DFT results

Pb5S2Se3 (I4/mmm); AM05 (remark: without LO-TO splitting); highest optical phonon frequency at Γ 193 cm-1
vulcanite CuTe (Pmmn), +3% biaxial strain in the (001) plane; rVV10 (remark: without LO-TO splitting); highest optical phonon frequency at Γ 174 cm-1